Simulation summary

* Al₂O₃ on SiO₂ (both amorphous), O vacancy with added 2 H (charge +2; 1.8 Å into the amorphous Al2O3 from the interface; nearest its centre are O at 1.3 Å, H at 1.3 Å and Al at 1.9 Å) in a stack: PBEsol on HSE06 geometries (remark: atoms' shifts narrowly missed their lab check; one small model of the interface; includes a wider rearrangement of the stack) initial-state Al 2p binding-energy shift caused by the defect (one atom 4.7 Å from the defect's centre) 0.65 eV
* ZrO₂ on Al₂O₃ (both amorphous), O vacancy (charge +2; 4.2 Å into the amorphous Al2O3 from the interface; nearest its centre are Al at 1.6 Å, O at 1.8 Å and Al at 1.9 Å) in a stack: PBEsol on HSE06 geometries (remark: atoms' shifts narrowly missed their lab check; one small model of the interface; includes a wider rearrangement of the stack) initial-state Al 2p binding-energy shift caused by the defect (one atom 2.7 Å from the defect's centre) 0.53 eV, initial-state O 1s binding-energy shift caused by the defect (one atom 2.8 Å from the defect's centre) 0.81 eV, initial-state O 1s binding-energy shift caused by the defect (one atom 2.9 Å from the defect's centre, the lower in value of 2 sorts there) -0.25 eV, initial-state O 1s binding-energy shift caused by the defect (one atom 2.9 Å from the defect's centre, the higher in value of 2 sorts there) 0.11 eV, initial-state Al 2p binding-energy shift caused by the defect (one atom 2.9 Å from the defect's centre) 0.33 eV, initial-state O 1s binding-energy shift caused by the defect (one atom 3.1 Å from the defect's centre) 0.37 eV
* amorphous Al2O3 on β-Ga2O3(-201), O vacancy (charge 0; 4.4 Å into the amorphous Al2O3 from the interface; nearest its centre are Al at 1.7 Å, Al at 1.9 Å and Al at 1.9 Å) in a stack: PBEsol on HSE06 geometries (remark: atoms' shifts narrowly missed their lab check; one small model of the interface; the glass has partly ordered) initial-state Al 2p binding-energy shift caused by the defect (one atom 1.7 Å from the defect's centre) 0.26 eV, initial-state Al 2p binding-energy shift caused by the defect (one atom 1.9 Å from the defect's centre, the lower in value of 2 sorts there) 0.20 eV, initial-state Al 2p binding-energy shift caused by the defect (one atom 1.9 Å from the defect's centre, the higher in value of 2 sorts there) 0.27 eV, initial-state O 1s binding-energy shift caused by the defect (one atom 2.4 Å from the defect's centre, the lower in value of 2 sorts there) 0.26 eV, initial-state O 1s binding-energy shift caused by the defect (one atom 2.4 Å from the defect's centre, the higher in value of 2 sorts there) 0.37 eV, initial-state O 1s binding-energy shift caused by the defect (mean over 2 atoms 2.6 Å from the defect's centre) 0.20 eV
* Al₂O₃ on InGaZn₄O₇ (both amorphous), O vacancy with 2 N in place of 2 O beside it (charge 0; 0.7 Å into the amorphous Al2O3 from the interface; nearest its centre are N at 1.0 Å, Al at 1.3 Å and Al at 1.7 Å) in a stack: PBEsol on HSE06 geometries (remark: atoms' shifts narrowly missed their lab check; one small model of the interface; includes a wider rearrangement of the stack; atoms move off their sites) initial-state Al 2p binding-energy shift caused by the defect (one atom 1.3 Å from the defect's centre) -0.53 eV, initial-state Al 2p binding-energy shift caused by the defect (one atom 1.7 Å from the defect's centre) 0.49 eV, initial-state Zn 2p binding-energy shift caused by the defect (one atom 2.4 Å from the defect's centre, the lower in value of 2 sorts there) 0.59 eV, initial-state Zn 2p binding-energy shift caused by the defect (one atom 2.4 Å from the defect's centre, the higher in value of 2 sorts there) 0.97 eV, initial-state O 1s binding-energy shift caused by the defect (one atom 2.6 Å from the defect's centre) 0.34 eV, initial-state O 1s binding-energy shift caused by the defect (one atom 2.8 Å from the defect's centre, the lower in value of 2 sorts there) 0.15 eV